Simulation summary

Li₃Al₂ intermetallic in R3̄m, no. 166, (0001) face, slab thickness = 14.0 Å
functional: PET-OMAD-S (machine-learned potential)
surface energy: 1.9 J/m2

Pt₃PdSi₄ (platinum palladium silicide) in Pm, no. 6
functional: GGA-PBEsol
density of states within about 0.4 eV of the Fermi level: 0.269 states/eV per atom

Ba2AlNbO6 in P4/mmm, neutral O vacancy (next to 2 Nb), 30-atom cell, from the pure elements
functional: MACE-MPA-0+D3(BJ) (machine-learned potential)
defect formation energy: 5.5 eV

SrAu₂ intermetallic in P6/mmm, no. 191
functional: WC
density of states within about 0.2 eV of the Fermi level: 0.322 states/eV per atom
mean Fermi velocity: 8.277 10⁵ m/s

Na3 S1 Se5 Y3 in Cm, no. 8
functional: GGA-PBEsol
remark: doubtful
mean electron mass: 0.49 m_e

Sc3AlGaN5 in Cmcm
functional: PET-OMAD-S (machine-learned potential)
transverse speed of sound in a polycrystal: 5.675 km/s
elastic Debye temperature: 856.1 K

CuGaTe₂ (copper gallium telluride) in R3m, no. 160, Pd_Cu center, 1-in-7 replacement
functional: PET-OMat-S (machine-learned potential)
substitution energy: 0.0 eV

YSc₂Al₃N₆ (yttrium scandium aluminum nitride) in C2, no. 5, Hᵢ⁰ center, 36-atom supercell, referenced to the pure elements
functional: DFT-LDA
remark: doubtful: it includes the strain energy of another functional's geometry
defect formation energy: 1.0 eV